Computed values

* a-InGaZnO4 at a low density of 5.53 g/cm³, Ga atom (bonded to 4 O; 3.05 Å from the defect) at an O vacancy (charge +2; the missing O was bonded to 3 Ga and 1 Zn; nearest metals Ga at 2.1 Å, Zn at 2.3 Å, Ga at 2.4 Å, Ga at 2.4 Å and Ga at 3.1 Å): LAK on r2SCAN geometries (remark: such values missed their lab check; a learned potential made the glass) ⁷¹Ga quadrupolar coupling constant C_Q 15.4 MHz
* gas-phase dissociation WO2Et2 → W(O)Et2 + O: r2SCAN-D4//ωB97X-D3(BJ) (remark: not checked against measurements; a ground state's spin is unsure) BDE at 0 K 7.91 eV
* CH2CNCH2* → CH2N* + CH2C* on Al-terminated θ-CuAl2(001): harmonic transition-state theory on optB88-vdW//rev-vdW-DF2 (remark: the same calculation in rev-vdW-DF2 missed its lab check on barriers; the barrier may be too low, as DFT didn't follow the whole path) log10 of the reverse rate constant in s⁻¹ at 300 °C, per site at unit coverages 2.9
* amorphous In-Ga-Zn oxide (In:Ga:Zn = 1:3:6), O vacancy holding one H (charge 0; as H on metal; the missing O was bonded to 1 In, 1 Ga and 2 Zn; nearest metals Zn at 1.7 Å, Zn at 1.9 Å, Ga at 2.2 Å, In at 2.3 Å and Zn at 2.8 Å): HSE06 (remark: not checked against measurements; a learned potential made the glass; it may ionize in a larger cell) energy of charge state q minus the mean energy of states q−1 and q+1 (q is never stable when positive) 0.73 eV
* H/Si(100)-(2×1) (1 H per dimer atom) + HCl (3.4 nm⁻²), recoil ejection of Cl from the surface, chlorine at the very top of the slab, attached through 1 Cl–Si bond, recoiling perpendicularly outward, 0 K, 1.18 nm² cell: r2SCAN molecular dynamics (remark: this method missed its lab check on differences between elements' cohesive energies; from the kinematics of one elastic head-on hit from behind, so not a sputtering threshold) incident He ion energy Ei at which T_max reaches the recoil threshold 12.7 eV, incident Ne ion energy Ei at which T_max reaches the recoil threshold 5.02 eV, incident Ar ion energy Ei at which T_max reaches the recoil threshold 4.66 eV, incident Kr ion energy Ei at which T_max reaches the recoil threshold 5.56 eV, incident Xe ion energy Ei at which T_max reaches the recoil threshold 6.94 eV, electron energy at which the maximum energy transfer T_max equals the threshold recoil energy 70.2 keV
* amorphous HfO2 with 6.7×10¹⁴ OH/cm², reaction O-H* + Hf(NMe2)4 → O-Hf(NMe2)3* + HNMe2 (Hf(NMe2)4 = tetrakis(dimethylamido)hafnium) at a full inhibitor layer of 1,2,4-triazole (bound by triazole + OH* → C2H2N3* + H2O; 4.2 per nm²), 1.19 nm² supercell, gas pressure 10 Pa: transition-state theory on ωB97M-V//r2SCAN+rVV10 (remark: not checked against measurements; a surface atom is drawn up, over an unknown barrier; one patch of a glass that a learned potential made; with estimated vibrations) log10 of the net rate per site in s⁻¹ at 150 °C, for this reaction in the absence of competing ones -5.6, log10 of the net rate per site in s⁻¹ at 250 °C, for this reaction in the absence of competing ones -5.5, log10 of the net rate per site in s⁻¹ at 350 °C, for this reaction in the absence of competing ones -5.5
* low-cristobalite SiO2 (101) facet terminated by single silanols at 4.9/nm², O atom (in C6H20HfN3O3Sn; bonded to Hf and Sn; accepting an H bond from O) of the adsorbed product of the step Sn-O-H* + Hf(NMe2)4 → Sn-O-Hf(NMe2)3* + HNMe2 (earlier: SnCl4 binds at O-H and loses Cl as HCl, then H2O replaces the grafted group's Cl with OH, releasing HCl (three times)), surface coverage 0.61 nm⁻²: HSE06 ΔSCF on r2SCAN+rVV10 geometries (remark: its lab check passed, but had no case like this; the product may have lower forms) O 1s XPS binding energy referred to the vacuum level of the surface before adsorption and calibrated to a single measured peak 535.88 eV, oxygen 1s core-electron binding energy shift (ΔCEBE) from the same level in the substrate -2.07 eV
* short-circuited metal-insulator-metal stack (metal: Ag(111), insulator: wurtzite GaN(0001)), 8 cation layers thick, fcc Ag strained to match the film, abrupt interfaces, single domain, layers numbered along the polarization direction: r2SCAN+rVV10 (remark: not checked against measurements) cation–anion polar displacement along the film normal in cation plane 7 0.63 angstrom, cation–anion polar displacement along the film normal in cation plane 8 0.67 angstrom
* monoclinic Ga2O3, Cr_Ga defect, charge +2, spin 1/2, on the Ga site with 4 O at a mean 1.84 Å, about Cs symmetry, nucleus: Ga with 6 O at 1.91 to 2.14 Å, 3.4 Å from the atom with the most spin, mean of 2 alike: r2SCAN on HSE06 geometries (remark: the isotropic part lacks core polarization; in a test radical the isotropic part was over 25% off the all-electron value) ⁶⁹Ga isotropic hyperfine coupling 10.5 MHz, ⁶⁹Ga anisotropic hyperfine parameter b (A∥ = a + 2b) 0.48 MHz
* H-terminated Si0.5Ge0.5(100)-(2×1) (one H per dimer atom), reaction Ge-H* + BCl3 → Ge-Cl* + BHCl2, 1.22 nm² supercell, gas pressure 10 Pa: transition-state theory on rev-vdW-DF2//r2SCAN+rVV10 (remark: this method missed its lab check on sticking probabilities; one random arrangement of the alloy) log10 of the net rate per site in s⁻¹ at 150 °C, for this reaction in the absence of competing ones -2.1, log10 of the net rate per site in s⁻¹ at 250 °C, for this reaction in the absence of competing ones -1.6, log10 of the net rate per site in s⁻¹ at 350 °C, for this reaction in the absence of competing ones -1.3, log10 of the net rate per site in s⁻¹ at 450 °C, for this reaction in the absence of competing ones -1.0
* Y4C5 [Pbam], r2SCAN structure, axes c < a < b: PBEsol + Boltzmann transport with a constant relaxation time (remark: the same calculation in r2SCAN missed its lab check on Hall coefficients for a constant mean free path) initial slope dρ_H/dB of the ordinary Hall resistivity for B ∥ a at 295 K (negative if electron-like) -3.82 ×10⁻¹⁰ m³/C, weak-field ordinary Hall coefficient at 295 K with the magnetic field along the b axis -3.61 ×10⁻¹⁰ m³/C, ordinary weak-field Hall coefficient at 295 K with the field along the c axis (negative for electron-like carriers) 11.3 ×10⁻¹⁰ m³/C, orientationally averaged weak-field ordinary Hall coefficient at 295 K 1.28 ×10⁻¹⁰ m³/C
* amorphous In-Ga-Zn-O (In:Ga:Zn = 1:2:1), In atom (bonded to 5 O; 2.87 Å from the defect) at an O vacancy holding one H (charge +1; as H on metal; the missing O was bonded to 1 In and 2 Ga; nearest metals Ga at 1.9 Å, In at 2.0 Å, Ga at 2.9 Å, In at 3.1 Å and Zn at 3.3 Å): r2SCAN (remark: not checked against measurements; a learned potential made the glass; includes a lasting rearrangement of the glass; without the cell's charged background, about 0.2 eV higher per unit of positive charge; with the core hole its sign may differ) initial-state In 1s core-level binding energy shift relative to the In average in the defect-free film 0.59 eV, initial-state ΔBE(In 1s) vs. the same atom without the defect 0.06 eV